Calculated properties

When an isolated pair of neutral S and Bi atoms (lowest electronic state found, relative to the separate atoms) is calculated with scalar-relativistic ωB97M-V (remark: not checked against measurements; lacks spin-orbit coupling, which matters here), the interatomic potential energy U(r) at r = 1 Å is 164.9 eV, the interatomic potential energy U(r) at r = 1.1 Å is 109.4 eV, the interatomic potential energy U(r) at r = 1.2 Å is 73.24 eV, the interatomic potential energy U(r) at r = 1.3 Å is 48.65 eV, the interatomic potential energy U(r) at r = 1.4 Å is 31.57 eV and the interatomic potential energy U(r) at r = 1.5 Å is 19.66 eV. We ran hybrid DFT (HSE06) on oxygen vacancy (V_O) close to the interface between amorphous SiO2 and amorphous InGaZnO4 (model 2) (4.4 Å into the amorphous SiO2 from interface 1, at a site bonded to 2 Si, Fermi level at the VBM of amorphous InGaZnO4, against O2 molecules) (remark: one site in one model; not checked against measurements) and found that its formation energy of the defect with charge q = +1 is 4.48 eV and its formation energy of the defect with charge q = 0 is 5.91 eV. When the gas-phase reaction MoOCl4 + SiF(OSiH3)3 → Mo(OSi(OSiH3)3)Cl4F (second reactant: a molecular model of a fluoride; surface modeled: silica) is calculated with PBE0-D3(BJ)//ωB97X-D3(BJ) (remark: not checked against measurements), the activation enthalpy at 298 K relative to the separated reactants on the singlet surface is 117.6 kJ mol⁻¹. When the bimolecular gas-phase exchange Nb(CH3)3Cl2 + AlH3 → NbH(CH3)2Cl2 + AlH2(CH3) is calculated with transition-state theory with Eckart tunneling on PW6B95-D3(BJ)//ωB97X-D3(BJ) (remark: not checked against measurements; overstated, as the saddle lies below the reactants), the log10 k at 100 °C (high-pressure limit, k in cm³ molecule⁻¹ s⁻¹) is -9.4, the log10 k at 200 °C (high-pressure limit, k in cm³ molecule⁻¹ s⁻¹) is -9.3, the log10 k at 300 °C (high-pressure limit, k in cm³ molecule⁻¹ s⁻¹) is -9.4 and the log10 k at 400 °C (high-pressure limit, k in cm³ molecule⁻¹ s⁻¹) is -9.6. We ran rev-vdW-DF2//r2SCAN+rVV10 on a full inhibitor layer of butyltrihydroxysilane (bound by Si(nBu)(OH)3 + OH* → SiC4H11O3* + H2O) on amorphous Al2O3 with 7.2 OH per nm² (1.11 nm² cell, 3.6 molecules per nm²) (remark: r2SCAN+rVV10 missed its lab check on layers' densities and losses; one patch of a glass that a learned potential made; sensitive to the site; the slab has a lower form) and found that its average reaction energy per molecule is -1.01 eV and its reaction energy for re-adsorption of the most weakly bound molecule is -1.17 eV. We ran DFT (r2SCAN) on In diffusion via vacancies in Al2Cu (#140) (on Al's site, paired with a vacancy of Al) and found that its net atomic charge of In from Bader analysis, lowest-energy state is 0.17 e, its m_In, lowest-energy state is 0.0 μ_B, its defect relaxation volume in the ground state is 1.4 Å3, its shortest In–Cu interatomic distance in the most stable configuration is 2.74 Å and its shortest In–Al interatomic distance in the most stable configuration is 2.96 Å. When an isolated pair of neutral K and Cr atoms (lowest electronic state found, classical scattering by the repulsive part of the potential, Cr striking K at rest, by laboratory energy) is calculated with scalar-relativistic r2SCAN (remark: not checked against measurements), the nuclear stopping cross section at 233 eV is 374 eV Å², the nuclear stopping cross section at 699 eV is 642 eV Å², the nuclear stopping cross section at 2330 eV is 1090 eV Å² and the nuclear stopping cross section at 6990 eV is 1530 eV Å². We ran r2SCAN+rVV10 on the reaction Mg* + 2 Cl* + NH3(g) → Mg vacancy + MgCl2(NH3)(g) at a top Mg atom (originally bonded to 5 Cl) on MgCl2(10-14) surface (1.56 nm² cell) (remark: not checked against measurements) and found that its net reaction energy per atom removed is 2.06 eV.